compound, symmetry, method, density [g/cc], energy relative to the most stable decomposition products [meV/atom], cohesive energy of the solid [eV atom⁻¹]
Cu2CdP8, P21/c, r²SCAN+rVV10, 4.12, 23, 3.59